DFT results

crystal  system  functional  mean Te-S bond length [Å]  shortest intermolecular Te-S contact [Å]  shortest intermolecular S-H contact [Å]  shortest intermolecular C-H contact [Å]
solid C6H14S2Te (SMILES CC(C)S[Te]SC(C)C)  P-1 phase, molecular solid, 2 formula units in each primitive cell  rev-vdW-DF2  2.471  3.17  2.72  2.73